When LaAgSe2 (R-3m, rhombohedral) is calculated with MGGAC, the electron effective mass is 0.98 m_0.

When GaBAs2 (R3m, rhombohedral) is calculated with DFT (r2SCAN), the cell volume per atom is 18.1 Å³ per atom.

When Al5CsS8 (C2/m, monoclinic) is calculated with DFT (r2SCAN), the cell volume per atom is 19.4 Å³ per atom.

When YLu2NbO7 (Cmcm) (on the lattice of LaLu2NbO7) is calculated with DFT (r2SCAN), the mean nearest-neighbour (NN) spacing is 2.090 Å and the average of the 8 shortest interatomic distances from the Y site is 2.514 Å.

When InAuPd4 (C2/m, monoclinic) (-0.8% equibiaxial strain in (001)) is calculated with DFT-PBEsol, the DOS within ~0.2 eV of EF is 0.472 states/eV per atom, the strain energy is 1.351 meV/atom and the half-trace of the in-plane stress tensor (compression negative) is -1.625 GPa.

We ran HSE06+D3 on Bi2Te3 (bismuth telluride) (P-3m1, trigonal) (-1% equibiaxial strain in (0001)) and found that its out-of-plane strain ε⊥ for the (0001) orientation is 0.501 %.

We ran MACE-MPA-0 (machine-learned potential) on Ir2Au3PtFe2 (Pmmm, orthorhombic) (-0.8% equibiaxial strain in (010)) and found that its cell volume per atom is 15.3 Å³ per atom.

When SnCd2Cu4SiS2Se6 (Cm, monoclinic) (uniaxial strain ∥ [001]: +1%) is calculated with r2SCAN0, the calculated band gap is 2.10 eV.